Q: What does HSE06+D3(BJ)//r2SCAN+rVV10 give for an isolated Nb adatom on H-terminated Si(100)-(2×1) (one H per dimer atom) (allowing chemical reaction with the surface) (remark: the same calculation in r2SCAN+rVV10 missed its lab check; an atom lies within the surface; it reacts with the surface, and a lower structure may well be missing)?
A: The energy released on adsorbing a free atom from vacuum (positive if exothermic) is 4.31 eV.

Q: What does rev-vdW-DF2 give for a single Ru adatom on fluorinated α-Al2O3(0001), with 15.3 bridging F per nm² (no chemical reaction with the support) (remark: the same calculation in r2SCAN+rVV10 missed its lab check)?
A: The energy released on adsorbing a free atom from vacuum (positive if exothermic) is 0.13 eV.